DFT results

rock-salt cadmium selenide by DFT-PBE (remark: doubtful: it includes the strain energy of another functional's geometry) -> energy difference ΔE with respect to the wurtzite phase 147.5 meV atom⁻¹
B1 zinc oxide by RPBE -> energy difference ΔE with respect to the wurtzite phase 171.6 meV atom⁻¹
cadmium sulfide (P6<sub>3</sub>/mmc) by HSEsol (remark: doubtful: it includes the strain energy of another functional's geometry) -> energy difference ΔE with respect to the wurtzite phase 154.5 meV atom⁻¹